1. TiSSe in P3m1: PBE+D3(BJ) density of states within about 0.2 eV of the Fermi level 0.252 states/eV per atom, mean Fermi velocity 3.668 10⁵ m/s
2. Co2ZnC in Fm-3m: r²SCAN+rVV10 density of states within about 0.2 eV of the Fermi level 0.609 states/eV per atom, mean Fermi velocity 1.716 10⁵ m/s
3. InAlTe2 in R-3m, +2.4% uniaxial strain along [11-20]: PBEsol density of states within about 0.2 eV of the Fermi level 0.267 states/eV per atom, mean Fermi velocity 6.788 10⁵ m/s, energy relative to the unstrained cell 2.279 meV/atom, uniaxial stress, positive in tension 1.060 GPa
4. 1T-WS2, under 0.5 GPa pressure: rev-vdW-DF2 density of states within about 0.2 eV of the Fermi level 0.377 states/eV per atom, mean Fermi velocity 4.461 10⁵ m/s, enthalpy relative to the R3m structure 289.3 meV/atom
5. Cu3MnSb2 in P4mm: r2SCAN density of states within about 0.2 eV of the Fermi level 0.296 states/eV per atom, spin polarisation near the Fermi level 0.15 %, largest spin moment on one atom 4.029 μB
6. ordered W0.5Mo0.5N in Imm2, +1% [100] uniaxial strain: r2SCAN density of states within about 0.2 eV of the Fermi level 0.511 states/eV per atom, mean Fermi velocity 5.972 10⁵ m/s, energy relative to the unstrained cell 1.709 meV/atom, uniaxial stress, positive in tension 5.469 GPa
7. Pd3Ag2CuSn2 in Pmm2: PBEsol density of states within about 0.2 eV of the Fermi level 0.383 states/eV per atom
8. BiTaTe4 in P-6m2: LDA density of states within about 0.2 eV of the Fermi level 0.856 states/eV per atom